Calculated properties

LiLaCdSb2 (P3m1) by r²SCAN -> volume per atom 29 Å³/atom